Calculated properties

## WFr2OCl5 (100) surface (I4mm, tetragonal), 3.6 Å film
HISS results
work function: 4.7 eV

## Rh4CoGa5 (P4/mmm), (110) surface, 8.4 Å film
HSE results
remark: doubtful
work function: 4.7 eV

## Ni4PtFe2 (010) surface (Cm, monoclinic), 3.9 Å film
GGA-PBEsol results
work function: 4.7 eV

## Hf3MgN (110) surface (Cmcm, orthorhombic), 12.5 Å film
HSE12s results
work function: 3.2 eV

## Cu2LaP2 (101) surface (I4/mmm, tetragonal), 11.0 Å film
HISS results
work function: 5.1 eV

## Rh3W (100) surface (Pmmn, orthorhombic), 4.3 Å film
HLE17 results
work function: 5.5 eV

## LaN2 (010) surface (C2/c, monoclinic), 4.1 Å film
r²SCAN results
work function: 2.2 eV

## ScPd2In2 (P-3m1), (0001) surface, 16.4 Å film
r²SCAN results
work function: 4.1 eV

## Sn4AuIr, film, in (101) orientation,, about 11 Å thick ({111} on the underlying cubic axes), with Pb for the outermost Sn
rMS-RPBEl results
work function: 3.6 eV

## Cu2SiSe4 (101) surface (I-42m, tetragonal), 18.9 Å film
WC results
work function: 5.5 eV

## Ga3NAsSb (010) surface (Imm2, orthorhombic), 7.8 Å film
GGA-PBEsol results
work function: 3.9 eV

## VMoNbS6 (Cm), sheet, 2 layers
optB88-vdW results
remark: doubtful
work function: 6.1 eV

## SnWS2Te2 (Cm, monoclinic), nanosheet, 2 layers
HSE results
remark: doubtful
work function: 5.4 eV

## Pt4B (0001) surface (R-3m, rhombohedral), 10.5 Å film
r²SCAN results
work function: 5.5 eV

## NbW2TiO8 (010) surface (Cmm2, orthorhombic), 6.9 Å film
r²SCAN results
work function: 5.0 eV

## PdRh2Mg6 (10-10) surface (P-3m1, trigonal), 7.8 Å film
GGA-PBEsol results
work function: 3.8 eV

## Zn2CuBa (11-20) surface (R-3m, rhombohedral), 4.3 Å film
WC results
work function: 2.4 eV

## PdAuCuSn2 (P3m1), (11-20) surface, 6.6 Å film
GGA-PBEsol results
work function: 4.5 eV

## Pd6MnMg (100) surface (I4mm, tetragonal), 9.7 Å film
GGA-PBEsol results
work function: 4.8 eV

## CaPtGa2 (Cmcm), (010) surface, 10.1 Å film
r²SCAN results
work function: 2.7 eV

## CuAgScY, film, in (110) orientation,, about 10 Å thick
MGGAC results
work function: 3.5 eV

## ScPdAu4, (010) film, about 9 Å thick (on the ordered crystal's own axes), with Zn for the outermost Au
GGA-PBEsol results
work function: 4.4 eV

## CoIr (001) surface (I41/amd, tetragonal), 3.7 Å film
rVV10 results
work function: 5.5 eV

## Mn5Nb4Ta (101) surface (P4/mmm, tetragonal), 11.9 Å film
N12 results
work function: 3.5 eV

## InAuMg (110) surface (F-43m, cubic), 11.4 Å film
r²SCAN results
work function: 4.1 eV

## Mg3ZnAl (C2/m), (110) surface, 8.3 Å film
r²SCAN results
work function: 3.6 eV

## Nb4Rh (R-3m), (11-20) surface, 9.1 Å film
r²SCAN-L results
work function: 4.3 eV

## hcp Ni (P63/mmc), (11-20) surface, 6.1 Å film
DFT-LDA results
work function: 5.0 eV
expt.: Ni (Fm-3m): work function 5.2 eV (typical value)

## NiCo (100) surface (Pnma, orthorhombic), 8.5 Å film
HSE03 results
work function: 4.4 eV

## AlCu5 (10-10) surface (P-62m, hexagonal), 15.3 Å film
rVV10 results
work function: 4.7 eV

## VTiO4 (010) surface (Imm2, orthorhombic), 3.8 Å film
GGA-PBEsol results
work function: 4.6 eV

## Zr2WGe2 (P4/mbm), (100) surface, 10.2 Å film
HSE results
work function: 4.0 eV